DFT results

LAK on r2SCAN geometries gives an O atom (bonded to 2 In and 1 Ga; to 2 In, 1 Ga and 1 Zn without the defect; 3.75 Å from the defect) at interstitial H (charge -1; as H on metal; nearest metals Ga at 1.6 Å, Zn at 2.0 Å, Ga at 2.8 Å, In at 3.0 Å and Ga at 3.3 Å) in amorphous InGaZnO4 (remark: such values missed their lab check; a learned potential made the glass; usually not the lowest form at this charge; includes a lasting rearrangement of the glass) a ¹⁷O C_Q of 4.60 MHz.